First-principles data

LaAg2Sn2 (I4/mmm)
functional: LAK
density of states within about 0.2 eV of the Fermi level: 0.241 states/eV per atom

Sr2CoPd3Al4 (P-4m2), on the lattice of Sr2CoPd3Ga4
functional: DFT (LDA)
density of states within about 0.2 eV of the Fermi level: 0.623 states/eV per atom
largest spin moment on one atom: 0.000 μB

Co2Pd2Cu3 (Imm2), +1% uniaxial strain along [100]
functional: DFT (PBEsol)
density of states within about 0.2 eV of the Fermi level: 1.047 states/eV per atom
spin polarisation near the Fermi level: -69.83 %
largest spin moment on one atom: 1.837 μB
energy relative to the unstrained cell: 0.758 meV/atom
uniaxial stress, positive in tension: 1.936 GPa

BeHg3S4 (P-43m)
functional: DFT (PBEsol)
elastic constant C44: 32.30 GPa
Poisson's ratio (Hill average): 0.348
longitudinal speed of sound in a polycrystal: 3.763 km/s
transverse speed of sound in a polycrystal: 1.816 km/s
elastic Debye temperature: 216.8 K